Sr2CoRhO6 [C2/m], at 300 K by r2SCAN+U (remark: metallic, and in good metals electrons carry most of the heat; the lattice part leaves out scattering by electrons, so may be too high) -> lattice thermal conductivity (k_L) 3.2 W/(m K), κ_L (isotopically pure) 3.2 W/(m K), κ_L at 100 nm grain size 2.9 W/(m K), lattice thermal diffusivity α_L 1.1 mm²/s, volumetric specific heat at constant volume 2.86 MJ/(m³ K), specific-heat-weighted anharmonic phonon linewidth in percent of frequency 3.6
MgMnGe₂O₆ [C2/c], for T = 300 K by r2SCAN+U -> lattice thermal conductivity (k_L) 7.5 W/(m K), κ_L (isotopically pure) 7.6 W/(m K), κ_L at 100 nm grain size 4.8 W/(m K), lattice thermal diffusivity α_L 2.8 mm²/s, volumetric specific heat at constant volume 2.67 MJ/(m³ K), specific-heat-weighted anharmonic phonon linewidth in percent of frequency 1.5
Mn2PtSe6 [C2/m], at 600 K by r2SCAN+rVV10 -> lattice thermal conductivity (k_L) 8.0 W/(m K), κ_L (isotopically pure) 8.1 W/(m K), κ_L at 100 nm grain size 5.3 W/(m K), lattice thermal diffusivity α_L 4.3 mm²/s, volumetric specific heat at constant volume 1.85 MJ/(m³ K), specific-heat-weighted anharmonic phonon linewidth in percent of frequency 1.3
chalcopyrite MgSiN2 [I-42d], at 300 K by DFT (r2SCAN) -> lattice thermal conductivity (k_L) 63 W/(m K), κ_L (isotopically pure) 68 W/(m K), κ_L at 100 nm grain size 29 W/(m K), lattice thermal diffusivity α_L 27 mm²/s, volumetric specific heat at constant volume 2.38 MJ/(m³ K), specific-heat-weighted anharmonic phonon linewidth in percent of frequency 0.36 [lab value: MgSiN2 (Pna21): thermal conductivity 23 W/(m K) (ceramic, 300 K)]
ordered W₀.₅Mo₀.₅TeSe [P-6m2], for T = 300 K by r2SCAN+rVV10 -> lattice thermal conductivity (k_L) 22 W/(m K), κ_L (isotopically pure) 24 W/(m K), κ_L at 100 nm grain size 11 W/(m K), lattice thermal diffusivity α_L 13 mm²/s, volumetric specific heat at constant volume 1.69 MJ/(m³ K), specific-heat-weighted anharmonic phonon linewidth in percent of frequency 0.34
La3MnFeS7 [P63], at 300 K by DFT (r2SCAN) -> lattice thermal conductivity (k_L) 1.7 W/(m K), κ_L (isotopically pure) 1.7 W/(m K), κ_L at 100 nm grain size 1.2 W/(m K), lattice thermal diffusivity α_L 0.99 mm²/s, volumetric specific heat at constant volume 1.68 MJ/(m³ K), specific-heat-weighted anharmonic phonon linewidth in percent of frequency 2.7
BaIn₂Te₂Se₂ [Cccm], for T = 300 K by r2SCAN+rVV10 -> lattice thermal conductivity (k_L) 1.4 W/(m K), κ_L (isotopically pure) 1.4 W/(m K), κ_L at 100 nm grain size 1.0 W/(m K), lattice thermal diffusivity α_L 1.2 mm²/s, volumetric specific heat at constant volume 1.16 MJ/(m³ K), specific-heat-weighted anharmonic phonon linewidth in percent of frequency 2.2
LiP [P2₁/c], for T = 300 K by DFT (r2SCAN) -> a-axis phonon thermal conductivity κ_ph 1.8 W/(m K), b-axis lattice thermal conductivity 3.0 W/(m K), κ_ph ∥ c 1.5 W/(m K)
BiFeSbO₆ [P312], for T = 300 K by r2SCAN+U (remark: metallic, and in good metals electrons carry most of the heat; the lattice part leaves out scattering by electrons, so may be too high) -> a-axis phonon thermal conductivity κ_ph 5.7 W/(m K), b-axis lattice thermal conductivity 5.7 W/(m K), κ_ph ∥ c 4.3 W/(m K)
TlAs₂O₆ [P-31m], for T = 600 K by DFT (r2SCAN) -> lattice thermal conductivity (k_L) 3.0 W/(m K), κ_L (isotopically pure) 3.0 W/(m K), κ_L at 100 nm grain size 2.8 W/(m K), lattice thermal diffusivity α_L 1.0 mm²/s, volumetric specific heat at constant volume 2.95 MJ/(m³ K), specific-heat-weighted anharmonic phonon linewidth in percent of frequency 3.1
SrGa₄S₇ [Pmn2₁], for T = 300 K by DFT (r2SCAN) -> lattice thermal conductivity (k_L) 1.0 W/(m K), κ_L (isotopically pure) 1.0 W/(m K), κ_L at 100 nm grain size 0.82 W/(m K), lattice thermal diffusivity α_L 0.64 mm²/s, volumetric specific heat at constant volume 1.60 MJ/(m³ K), specific-heat-weighted anharmonic phonon linewidth in percent of frequency 2.9
Ca₃AlAs₃ [Pnma], for T = 300 K by DFT (r2SCAN) -> lattice thermal conductivity (k_L) 2.3 W/(m K), κ_L (isotopically pure) 2.4 W/(m K), κ_L at 100 nm grain size 1.8 W/(m K), lattice thermal diffusivity α_L 1.5 mm²/s, volumetric specific heat at constant volume 1.58 MJ/(m³ K), specific-heat-weighted anharmonic phonon linewidth in percent of frequency 1.4